| crystal | symmetry | measured | method | remark | E_f [eV per atom] |
|---|---|---|---|---|---|
| Sr2Y2LiAgSe6 | Amm2 | - | DFT-PBEsol | - | -1.7 |
| Rb2Li2PbO4 | C2/m | - | SCAN | doubtful: it includes the strain energy of another functional's geometry | -1.6 |
| Au2NiIn | I4/mmm | - | optB88-vdW | - | 0.0 |
| VNbGe4 | C2/m | - | DFT-HSE06 | - | -0.2 |
| HfSi (hafnium monosilicide) | F-43m | HfSi (Pnma): formation enthalpy -34 kcal/mol, or -0.737 eV/atom (298 K, listed as formation energy) | DFT-r2SCAN | - | 0.5 |
| Sn2Pb2CGe3 | Pmm2 | - | vdW-DF3-opt2 | - | 0.5 |
| ordered In0.8Ga0.2Sb | R3m | - | DFT-r2SCAN | - | -0.2 |
| CsScS2 | R-3m | - | DFT-PBEsol | - | -1.8 |
| SnHf4O9 | C2 | - | DFT-r2SCAN | - | -3.2 |
| BaCuZnAl | R3m | - | DFT-PBEsol | - | -0.2 |
| YScZnAg | F-43m | - | PET-OMat-S (machine-learned potential) | - | -0.3 |
| GePbSi2C3Sn | Cm | - | PET-MAD-S 1.6 (machine-learned potential) | - | 0.6 |
| SnVSe2Te2 | P3m1 | - | DFT-PBEsol | doubtful: it includes the strain energy of another functional's geometry | -0.2 |
| RbScC2O6 | R-3 | - | DFT (LDA) | - | -2.4 |
| Na2SnCl4F2 | C2/m | - | r²SCAN+D3(BJ)-ATM | - | -2.0 |
| Sc3CoRuNi | I4/mmm | - | SevenNet-l3i5 (machine-learned potential) | - | -0.5 |
| ScAgSe2 | C2/m | - | DFT-PBEsol | - | -1.1 |
| NbCu3 | Pm-3m | - | DFT-PBEsol | - | 0.4 |
| ordered Zn0.75Hg0.25S | Cmmm | - | DFT-r2SCAN | - | -0.5 |
| AgGeP | R3m | - | DFT-PBEsol | - | 0.2 |
| Cu2CdGeS2Te2 | Fmm2 | - | SevenNet-l3i5 (machine-learned potential) | - | -0.3 |
| Ba2MgSe3 | Immm | - | DFT-HSE06 | - | -1.9 |
| LaY4LiS8 | I-4 | - | DFT-PBEsol | - | -2.1 |
| BiGaSeO6 | P312 | - | DFT-PBEsol | - | -1.2 |
| cubic dicalcium stannide | - | - | DFT (LDA) | - | -0.7 |
| Ti2Te | P63/mmc | - | PET-OMAD-S (machine-learned potential) | - | -0.3 |
| La6MoSe12 | R-3 | - | BLYP | doubtful: it includes the strain energy of another functional's geometry | -1.6 |
| ScCuSe2 | C2/m | - | DFT-HSE06 | - | -1.3 |
| Sc2HfZrTi4Sb4 | Amm2 | - | r²SCAN+SOC | - | -0.7 |
| RaTiO3 | Pm-3m | - | DFT-HSE06 | doubtful: it includes the strain energy of another functional's geometry | -3.1 |
| InAl2AsSb2 | P3m1 | - | DFT-PBEsol | - | -0.1 |
| YNiInSi2 | I-4m2 | - | DFT-r2SCAN | - | -0.4 |